We ran GGA-PBE on ZrSiC2 in Cm (remark: doubtful) and found that its m_e* is 1.77 m_0.
We ran GGA-PBE on Ca4OPSb in I4mm, tetragonal and found that its m_e* is 0.25 m_0.
When AlNbO4 in P-4m2, tetragonal is calculated with GGA-PBE (remark: doubtful), the m_e* is 0.72 m_0.
We ran GGA-PBEsol on Zn3GaAlO6 in R3m (+3% uniaxial strain along [0001], other dimensions held) and found that its m_e* is 0.21 m_0.
We ran GGA-PBEsol on HfO6Sr2Ti in P4/mmm, tetragonal (uniaxially strained by +3% along [100], zero transverse strain) and found that its m_e* is 0.63 m_0.
We ran GGA-PBE on I2KLiO8 in R-3m, rhombohedral and found that its m_e* is 0.58 m_0.
We ran r²SCAN on AlInO4Zn in Imma, orthorhombic and found that its m_e* is 0.28 m_0.
When AgC4Cs4Rh in P-3m1, trigonal is calculated with GGA-PBEsol, the m_e* is 0.53 m_0.
We ran DFT-LDA on ordered AlP0.25As0.75 in Pmm2, orthorhombic ((001) in-plane biaxial strain of +3%, no out-of-plane cell relaxation) (remark: doubtful) and found that its m_e* is 0.29 m_0.
We ran GFN1-xTB (tight binding) on ordered WS1.75Se0.25 in P3m1, trigonal and found that its m_e* is 0.60 m_0.
We ran PBE+D3(BJ) on AgAlO2 in P6_3/mmc, hexagonal ((0001) in-plane biaxial strain of +1.5%, no out-of-plane cell relaxation) and found that its m_e* is 0.46 m_0.
When α-Sr3P2O8 in R-3m (+1.6% biaxial strain in the (0001) plane, other dimensions held) is calculated with GGA-PBE, the m_e* is 0.42 m_0.
We ran GFN1-xTB (tight binding) on MoSSe3W in P3m1, trigonal (ε_[11-20] = +2%, uniaxial) and found that its m_e* is 0.90 m_0.
We ran PBE+D3(BJ) on Al2MgO6Si in P-3m1, trigonal ((0001) plane strained biaxially by +3%) and found that its m_e* is 0.43 m_0.
We ran GGA-PBE on ordered Mg0.4Zn0.6S in R3m, rhombohedral ((0001) plane strained biaxially by +3%) and found that its m_e* is 0.19 m_0.
When BrCu in Fm-3m, cubic is calculated with optB88-vdW (remark: doubtful), the m_e* is 0.31 m_0. Measurements on BrCu (cubic (Td), F-43m) find an electron mass of 0.25 m_e (single crystal).
When ScAl3O6 in R3 is calculated with rSCAN, the m_e* is 2.65 m_0.
When ordered Sn0.5Si0.5O2 in Cmmm, orthorhombic (in the GeSiO4 lattice) is calculated with GGA-PBEsol, the m_e* is 0.38 m_0.
We ran TPSS on Be2C in Fm-3m, cubic (uniaxially strained by -2.25% along [111], zero transverse strain) and found that its m_e* is 0.29 m_0.
When As2CrKS7 in C2, monoclinic ((001) plane strained biaxially by +1.6%) is calculated with GGA-PBEsol, the m_e* is 0.36 m_0.
We ran optB88-vdW on Y3TaO7 in Cmcm (at 4 GPa) (remark: doubtful) and found that its m_e* is 0.95 m_0.
We ran PBE+D3(BJ) on In4P3As in Cm and found that its m_e* is 0.03 m_0.
When GeMgO2 in P4/nmm, tetragonal is calculated with GGA-PBE, the m_e* is 0.45 m_0.
When CdO2Sn in P4mm, tetragonal (under an applied pressure of 3 GPa) is calculated with r2SCAN+rVV10, the m_e* is 0.33 m_0.
When HfO6Pb2Zr in Pmm2, orthorhombic is calculated with GGA-PBE, the m_e* is 0.31 m_0.
When AsILuRb in R3m, rhombohedral is calculated with GGA-PBE, the m_e* is 0.71 m_0.
When ScB5N6 in Amm2 is calculated with PBE+D3(BJ), the m_e* is 0.68 m_0.
We ran r²SCAN on LaYLu2O6 in P4/mmm and found that its m_e* is 0.74 m_0.
When an atomically thin sheet of ordered Bi2Se0.5Te2.5 (uniaxial strain of +2% parallel to the shortest primitive vector) is calculated with GGA-PBE, the m_e* is 0.10 m_0.
When HfO6Sr2Zr in P4/mmm, tetragonal is calculated with revPBE, the m_e* is 0.51 m_0.
We ran rev-vdW-DF2 on O6Pb2SbTa in Pmm2, orthorhombic and found that its m_e* is 0.50 m_0.
When N2OSiSn in Cc, monoclinic is calculated with rev-vdW-DF2, the m_e* is 0.40 m_0.